Within harmonic transition-state theory on optB88-vdW//rev-vdW-DF2, H₂* dissociation to 2 H* on Ir(211) + 2.2 hfac/nm² (1.82 nm² cell, hfac: hexafluoroacetylacetonate) (remark: the same calculation in rev-vdW-DF2 missed its lab check on clean surfaces' barriers; the saddle is mainly another motion than the bond's breaking) is found to have a log10 of the reverse reaction rate per site in s⁻¹ at unit coverages and 300 °C of 7.1. H₂* → 2 H* on Rh(211) with 2.2 nm⁻² of preadsorbed MeCp (cell cross-section 1.78 nm^2) was studied in harmonic transition-state theory on RPBE//rev-vdW-DF2 (remark: no saddle, as the path falls straight to the products), where its log10 of the reverse reaction rate per site in s⁻¹ at unit coverages and 300 °C equals 7.6. the reaction O2* → 2 O* on Ru(10-15) precovered with 2.2 tmm per nm² (1.35 nm² cell, tmm: trimethylenemethane) was studied in harmonic transition-state theory on r²SCAN+rVV10//rev-vdW-DF2 (remark: the same calculation in rev-vdW-DF2 missed its lab check on clean surfaces' barriers; the layer rearranges into a lower form than its reference; counts from the reactant's rearranged layer; the search may have missed a lower arrangement of the layer; no saddle was found on the path), where its log10 of the reverse reaction rate per site in s⁻¹ at unit coverages and 300 °C equals -20.2. the reaction Al(CH₃)₃* → Al(CH₃)₂* + CH₃* on Al-terminated Al₃Ti(110) precovered with 3.6 N(CH₃)₂ per nm² (cell cross-section 1.4 nm^2) was studied in harmonic transition-state theory on optB88-vdW//rev-vdW-DF2 (remark: the same calculation in rev-vdW-DF2 missed its lab check on clean surfaces' barriers; the layer rearranges into a higher form than its reference, and a lower one may exist; an adsorbed state may be short-lived; the barrier may be far too high, as the top wasn't joined to the reactant; no saddle, as the path falls straight to the products; further bonds break past the saddle), where its log10 of the reverse reaction rate per site in s⁻¹ at unit coverages and 300 °C equals 3.5. dissociation of adsorbed Ir(CO) into adsorbed Ir and adsorbed CO on Al/Ir-terminated IrAl(110) precovered with 6.8 Al(CH₃)/nm² (cell cross-section 1.02 nm^2) was studied in harmonic transition-state theory on rev-vdW-DF2 (remark: this method missed its lab check on clean surfaces' barriers; the layer rearranges into a higher form than its reference, and a lower one may exist; the barrier may be too high, as the path starts above the reactants' lowest state), where its log10 of the reverse reaction rate per site in s⁻¹ at unit coverages and 300 °C equals 4.6. Within harmonic transition-state theory on RPBE//rev-vdW-DF2, the reaction CHC* → CH* + C* on Si-terminated HfSi(210) (axes b < c < a) (remark: the surface itself rearranges) is found to have a log10 of the reverse reaction rate per site in s⁻¹ at unit coverages and 300 °C of 1.2. Within harmonic transition-state theory on optB88-vdW//rev-vdW-DF2, the dissociation step *Mo(C₆H₆)₂ → *Mo(C₆H₆) + *C₆H₆ on O/Mo(110) with 11.4 O atoms per nm² already on the surface (cell cross-section 1.75 nm^2) (remark: the same calculation in rev-vdW-DF2 missed its lab check on clean surfaces' barriers; the layer rearranges into a higher form than its reference, and a lower one may exist; the layer has a lower arrangement that the search missed; the path may rise further; only an estimate, as no saddle converged) is found to have a log10 of the reverse reaction rate per site in s⁻¹ at unit coverages and 300 °C of 0.9. Within harmonic transition-state theory on optB88-vdW//rev-vdW-DF2, the reaction Cu(CH₃CH(CH₂)CH₃)* → Cu* + CH₃CH(CH₂)CH₃* on Al/Cu-terminated θ-CuAl₂(101) (remark: the same calculation in rev-vdW-DF2 missed its lab check on barriers; the surface itself rearranges; only an estimate, as no saddle converged) is found to have a log10 of the reverse reaction rate per site in s⁻¹ at unit coverages and 300 °C of 10.4.